bare RuAl (110) substrate, intact adsorbed CoCp2, surface concentration Γ = 1.00 nm⁻²; r2SCAN on r2SCAN+rVV10 geometries (remark: partly dissociated, with a bond stretched by over 18%; at best metastable, as a reacted form is lower); work function with the adsorbate 3.59 eV
Mo(110) slab with a p(2×1) array of O adatoms in threefold-coordinated hollows (½ monolayer), intact adsorbed GaMe3, surface concentration Γ = 0.89 nm⁻²; r2SCAN on r2SCAN+rVV10 geometries (remark: at best metastable, as a reacted form is lower); work function with the adsorbate 4.72 eV
pristine Ru(0001), intact adsorbed Ta(NMe2)5, surface concentration Γ = 0.99 nm⁻²; r2SCAN on r2SCAN+rVV10 geometries (remark: at best metastable, as a reacted form is lower); work function with the adsorbate 3.25 eV
O-covered Ir(111) (0.25 ML, fcc sites, 2×2), intact adsorbed SiMe4, surface concentration Γ = 0.98 nm⁻²; r2SCAN on r2SCAN+rVV10 geometries; work function with the adsorbate 4.96 eV
bare NiSi(010), in the setting Pnma, whose b is the shortest axis, adsorbed atomic Cl, coverage 0.89 per nm²; r2SCAN on r2SCAN+rVV10 geometries (remark: the thin slab distorts; the surface is metastable, as it has a lower form); work function with the adsorbate 4.91 eV